First-principles data

α-cristobalite SiO2(101) surface with 4.9 Si-H groups per nm², reaction Si-H* + MoOCl4 → Si-(MoOCl4·H)*, A = 1.63 nm² per cell by ωB97M-V//r2SCAN+rVV10 (remark: not checked against measurements) => adsorbed-product state energy with respect to the isolated reactants -0.73 eV
Cl occupying the oxygen site in underdense a-InGaZnO4 (ρ = 5.53 g cm⁻³), charge +1, as a chloride ion, with Cl bonded to Zn at 2.50 Å, Zn at 2.53 Å, In at 2.61 Å, In at 2.63 Å by r2SCAN meta-GGA (remark: a learned potential made the glass) => harmonic frequency of the defect's highest localized mode with the host clamped 262 1/cm, Bader charge of that Cl -0.66 e
pristine Cu(111), RuO4 adsorbed on a full inhibitor layer of trichloro(propyl)silane (bound by Si(nPr)Cl3 → SiC3H7Cl2* + Cl*; 2.0 per nm²), less one molecule per cell,, lateral cell area 1.48 nm², under 10 Pa of gas by transition-state theory on rev-vdW-DF2//r2SCAN+rVV10 (remark: not checked against measurements; with estimated vibrations) => log10 of the equilibrium fractional coverage by the intact molecule at 250 °C, ignoring reactions 0.0
bixbyite In2O3 (Ia-3), Li_{In}, In site with 6 O ligands, mean bond length 2.19 Å, net spin moment 1 μB when the charge is -1 and 0 μB when it is -2 by r2SCAN meta-GGA (remark: one charge is never the lowest (negative U); from an extrapolated curve; such barriers missed their lab check, and real ones can be far lower) => ΔEb for e⁻ capture (Marcus), initial charge state -1 0.03 eV
ideal flat Ni-terminated NiAl(210) surface in the CsCl-type phase, free of adsorbates, (1×1) surface cell by r2SCAN meta-GGA => outermost interlayer spacing change (+ expansion, − contraction) -35.2 %
anatase TiO2 with 2 Sc for Ti and 1 O vacancy in 24 formula units, lowest arrangement found, stress-free, space group Pmm2, the ideal anatase cell's axes a ≤ b by r2SCAN+rVV10 (remark: not checked against measurements; includes local shifts around the defects) => average polar shift of Ti in the a direction 0.000 Å, b component of the average Ti polar displacement 0.000 Å, average polar shift of Ti in the c direction 0.007 Å, ionic dipole moment per unit volume from formal charges 1.0 μC/cm²
OSG (SiCOH) with one methyl group per three Si atoms (modeled as Si30C10O55H30), one HF molecule, at one supercell's bottleneck, with a closest H–O contact of 2.01 Å and its centre 2.55 Å from the nearest atom of the empty host by r2SCAN on r2SCAN+rVV10 geometries (remark: not checked against measurements; the glass is a bond-switching model; a lower path may be missing) => activation energy for permeation, from the gas phase to the top of the easiest path through the glass -0.11 eV, diffusion activation energy ED (maximum along the most favourable pathway through the glass, measured from the most stable site) 0.36 eV
a-InGaZnO (In:Ga:Zn = 4:2:3), In atom (bonded to 6 O; 2.58 Å from the defect) at interstitial H (charge +1; as a hydroxyl; nearest metals Zn at 2.2 Å, Zn at 2.6 Å, In at 2.6 Å, In at 2.7 Å and In at 2.8 Å) by HSE06 on r2SCAN geometries (remark: such values missed their lab check, which had only other elements; a learned potential made the glass) => quadrupole coupling constant C_Q of ¹¹⁵In 203 MHz